At the M06-SX level, cubic Cs₂HgSe (Fm3̄m) shows a theoretical band gap of 2.49 eV.
At the HSEsol level, monoclinic MoTeS₄ (P2/m) (+2% biaxial strain parallel to (100)) shows a theoretical band gap of 0.00 eV.
According to LAK, orthorhombic BaCaSnO₄ (Cmcm) has a theoretical band gap of 3.67 eV.
At the r2SCAN+D3(BJ)-ATM level, trigonal YHf₂N₃ (P3̄m1) (uniaxial [0001] strain of +2%) shows a theoretical band gap of 0.00 eV.
At the HSEsol level, rhombohedral ordered Mg₀.₅Zn₀.₅S₀.₅Se₀.₅ (R3m) (+3% biaxial strain parallel to (101̄0)) shows a theoretical band gap of 2.28 eV.
According to DFT-HSE06, cubic cadmium sulphide (F4̄3m) (uniaxial [110] strain of +1%) has a theoretical band gap of 1.87 eV. Experimentally, unstrained CdS (zincblende, F-43m) has a band gap of 2.4 eV (300 K, direct).
At the DFT-r2SCAN level, Co2Al2SnSi (Imma) shows a theoretical band gap of 0.00 eV.
At the DFT-HSE06 level, KInS2 (I-4m2) shows a theoretical band gap of 2.66 eV.
According to N12-SX, orthorhombic ordered YIn₀.₅Ga₀.₅ (Amm2) has a theoretical band gap of 0.00 eV.
According to DD-RSH-CAM+SOC, Zn2HfO4 (C2/m) (+1% biaxial strain in the (010) plane) has a theoretical band gap of 6.07 eV.
At the DFT-HSE06 level, rhombohedral ordered GaAs₀.₅Sb₀.₅ (R3̄m) shows a theoretical band gap of 0.00 eV. Experiment gives GaAs0.5Sb0.5 (alloy, F-43m) a band gap of 0.81 eV.
At the DFT (LDA) level, Ru2CoAl3 (P4/mmm) shows a theoretical band gap of 0.00 eV.
According to AM05, rhombohedral YCd₂SbO₆ (R3) (in the unit cell of YCd₂BiO₆) has a theoretical band gap of 1.61 eV.
At the DFT-HSE06 level, tetragonal LiO₄Cl (I4̄2m) (remark: doubtful: it relaxed to a cell whose proportions differ from the given one's by over 8%) shows a theoretical band gap of 8.23 eV.
According to HSE06+D3(BJ), VSe2 (R-3m) has a theoretical band gap of 0.00 eV.
At the HISS level, tetragonal PtCuZn (I4mm) shows a theoretical band gap of 0.00 eV.
According to WC, orthorhombic germanium ditelluride (Fdd2) has a theoretical band gap of 0.58 eV. As measured, GeTe2 (phase not stated) has an optical gap of 0.84 eV (film, annealed at 80 °C, partly crystallised, Tauc plot).
At the r2SCAN+rVV10 level, cubic TaNi₅ (F4̄3m) (uniaxial [111] strain of -1.2%) shows a theoretical band gap of 0.00 eV.
At the DFT-PBEsol level, ZnGaSbS (Cm) shows a theoretical band gap of 0.00 eV.
According to vdW-DF3-opt1, CuAgHgSnS4 (I-4) has a theoretical band gap of 0.00 eV.
At the evGW0@r2SCAN level, monoclinic Pb₂Nb₂O₇ (C2/m) (in the unit cell of Sn₂Nb₂O₇) (remark: doubtful: the step to a band edge, which was taken from another method's bands, may not hold here) shows a theoretical band gap of 4.28 eV.
At the r2SCAN+D3(BJ)-ATM+SOC level, trigonal WTiSi₃C₅ (P3m1) (uniaxial [112̄0] strain of -2.4%) shows a theoretical band gap of 0.00 eV.
According to PBEsol+DMFT, hexagonal CoPd₅ (P6̄2m) ((101̄0) in-plane biaxial strain of +2.25%, no out-of-plane cell relaxation) has a theoretical band gap of 0.00 eV.
According to DFT-PBEsol, tetragonal KCd₄Sb₃ (P4/mmm) has a theoretical band gap of 0.00 eV.